First-principles data

crystal & case & functional & remark & result \\
\hline
two-atom system of uncharged Sn and I in free space & lowest potential curve found, separated-atom asymptote set to zero & scalar-relativistic Hartree-Fock & not checked against measurements & interaction energy at a separation of 2.4 Å -1.046 eV \\
solid C16H48SSi8 (SMILES C[Si](C)(C)[Si]1([Si](C)(C)C)S[Si]([Si](C)(C)C)([Si](C)(C)C)[Si](C)(C)[Si]1(C)C) & molecular solid, P2/c, 2 f.u. per primitive cell & rev-vdW-DF2 & - & density 1.062 g/cm³; unique-axis lattice constant 8.629 Å \\
amorphous Al$_2$O$_3$ with 7.2 OH per 100 Å² of surface & reaction [C2H5S2]* + MoO2Cl2 → Cl* + [C2H5S2]MoO2Cl at a full inhibitor layer of 1,2-ethanedithiol (bound by ethanedithiol + OH* → C2H5S2* + H2O; 2.7 per nm²), simulation cell cross-section 1.11 nm² & optB88-vdW//r²SCAN+rVV10 & not checked against measurements; one patch of a glass that a learned potential made; the separated products may be too high; the slab has a lower form & energy of the separated products relative to the separated reactants 0.02 eV \\
gas-phase dissociation HfCpH2 → HfCpH + H & - & r²SCAN-D4//ωB97X-D3(BJ) & not checked against measurements; a ground state's spin is unsure; a structure keeps a stray imaginary mode & bond dissociation energy D_0 3.15 eV \\